Calculated properties

Formula, Case, Method, Remark, +1/0 trap level above the InP valence band edge [eV]
a P vacancy near the interface of Al2O3 on In-terminated InP(001), "1.9 Å into the InP from interface 2, the lower cation-terminated (001) face of InP against Al2O3, at a site bonded to 4 In", HISS, one site in one model; one charge is only metastable; the defect moves or rebonds away from this site; includes a wider rearrangement of the stack; the same calculation in HSE06 missed its lab check, 1.93